{"formula": "cubic Mo", "sg": "Im-3m, #229", "case": "(100) cleavage through a layer of substitutional Bi on Mo sites, Bi areal density 2.52 nm⁻², i.e. 1 per 4 in-plane primitive cells, uncharged cell, interlayer spacing 1.58 Å at the cut", "xc": "PBEsol on rescaled r2SCAN geometries", "remark": "not checked against measurements; may be of another magnetic state", "rigid ΔW_sep per Bi atom (doped minus pure crystal) [eV]": -3.79, "maximum traction under rigid separation (estimated at the r2SCAN peak-traction opening) [GPa]": 33.7, "estimated change in peak cohesive stress (σ_max − σ_max,pure)/σ_max,pure at the r2SCAN peak-traction opening [%]": -20.2}
{"formula": "hexagonal AlN", "sg": "P6_3mc, #186", "case": "(10-10) cleavage through a layer of substitutional Bi on N sites, wurtzite, 1.62 Bi atoms/nm² (1 per 4 primitive surface cells), charge-neutral supercell, cleaved across an interlayer spacing of 1.79 Å, both faces terminated by Al and N", "xc": "r2SCAN meta-GGA", "remark": "not checked against measurements", "rigid ΔW_sep per Bi atom (doped minus pure crystal) [eV]": -4.15, "critical cleavage stress σc for rigid separation [GPa]": 38.4, "peak traction change Δσ_max/σ_max,0 relative to the pure crystal [%]": -13.7}